First-principles data

[r²SCAN ΔSCF on r²SCAN+rVV10 geometries] surface-hydroxylated m-HfO₂(-111) (2.3 OH_t and 2.3 OH_br per nm²), C atom (in C5H7O2; bonded to 3 H and C; one of 2 alike) of reacted acetylacetone (enol) (split into C5H7O2 (on Hf) and H (on O)), coverage 0.76 × 10¹⁴ cm⁻² (remark: not checked against measurements; other products may be lower): carbon 1s core-level shift relative to C bonded to 3 H and C in acetylacetone vapour, averaged over 2 such atoms = -0.68 eV, initial-state part of the C 1s shift (relative to C bonded to 3 H and C in gaseous Hacac, a mean over 2 such atoms) = 0.44 eV, final-state (screening) part of the C 1s shift (relative to C bonded to 3 H and C in gaseous Hacac, a mean over 2 such atoms) = -1.12 eV
[HSE06 ΔSCF on r²SCAN+rVV10 geometries] amorphous Al₂O₃ with a surface OH density of 7.2 nm⁻², C atom (bonded to 3 H and N; one of 4 alike) of intact adsorbed W(NtBu)2(NMe2)2, coverage 0.45 × 10¹⁴ cm⁻² (remark: not checked against measurements; one small patch, and a learned potential made the glass; the surface is metastable, as it has a lower form; at best metastable, as a reacted form is lower): C 1s binding energy shift with respect to C bonded to 3 H and N in gas-phase BTBMW = -0.87 eV
[r²SCAN ΔSCF on r²SCAN+rVV10 geometries] Si(100)-p(2×2) (clean, buckled dimers), C atom (in C4H12NSi; bonded to 3 H and C; one of 2 alike) of reacted SiH2(NEt2)2 (split into C4H12NSi (on Si) and C4H10N (on Si)), coverage 0.42 × 10¹⁴ cm⁻² (remark: not checked against measurements; other products may be lower): core-level C 1s binding-energy shift relative to C bonded to 3 H and C in gaseous SiH2(NEt2)2 = 0.02 eV, initial-state part of the C 1s shift (relative to C bonded to 3 H and C in gaseous SiH2(NEt2)2) = 1.57 eV, final-state (screening) part of the C 1s shift (relative to C bonded to 3 H and C in gaseous SiH2(NEt2)2) = -1.55 eV
[r²SCAN ΔSCF on HSE06 geometries] SiO₂ (nitrided) on SiC (4H polytype, polar planes), C atom (bonded to 4 Si at 1.81 to 1.90 Å; 2.6 Å from the defect's centre; 4.0 Å into the 4H-SiC from the interface at the Si face (0001) of 4H-SiC) at interstitial H (charge +1; 2.0 Å into the 4H-SiC from the interface at the Si face (0001) of 4H-SiC) in a stack (remark: atoms' shifts narrowly missed their lab check; one small model of the interface): C 1s XPS chemical shift from the mean binding energy in the defect-free 4H-SiC interior = 0.48 eV